Simulation summary

| Crystal | Case | Theory | Remark | Result |
|---|---|---|---|---|
| gaseous ClO | name: chlorine monoxide | r2SCAN-D4//ωB97X-D3(BJ) | not checked against measurements | VIE 10.79 eV; vertical electron affinity 1.89 eV; VDE of the anion 2.16 eV |
| gaseous Sn(OtBu) | name: (tert-butoxo)tin | ωB97M-V//ωB97X-D3(BJ) | not checked against measurements | VIE 6.46 eV; adiabatic ionisation potential (AIP) 6.23 eV; vertical electron affinity 0.71 eV; EA (adiabatic) 0.88 eV; VDE of the anion 0.96 eV |
| gaseous Mg(allyl) | name: (allyl)magnesium | r2SCAN-D4//ωB97X-D3(BJ) | not checked against measurements | VIE 6.92 eV; adiabatic ionisation potential (AIP) 6.78 eV; vertical electron affinity 0.74 eV; EA (adiabatic) 0.83 eV; VDE of the anion 1.44 eV |
| gaseous CH2CHO | name: vinoxy radical | CCSD(T)//ωB97X-D3(BJ) | not checked against measurements | VIE 10.34 eV; IE_ad (rearranged cation structure) 9.07 eV; vertical electron affinity 1.63 eV; VDE of the anion 1.93 eV |